First-principles data

Formula & Space group & System & Method & Remark & Result \\
\hline
BaPd$_2$As$_2$ & C2/m & under an applied pressure of 3 GPa & HSE06 & doubtful & density of states within about 0.2 eV of the Fermi level 0.339 states/eV per atom \\
CrNi$_2$Al$_3$ & P4/mmm & +2% equibiaxial strain in (001) & r2SCAN & not the ground state & volume 12.6 Å³ per atom \\
B5AlP5As & P3m1 & +3% uniaxial strain along [11-20] & r2SCAN & - & density of states within about 0.4 eV of the Fermi level 0.040 states/eV per atom; energy relative to the unstrained cell 10.51 meV/atom; uniaxial stress, positive in tension 8.402 GPa \\
CdPbCl$_6$ & R-3 & - & r2SCAN & doubtful: two programs disagree under PBEsol & hole mass (harmonic mean over directions) 2.490 m_e \\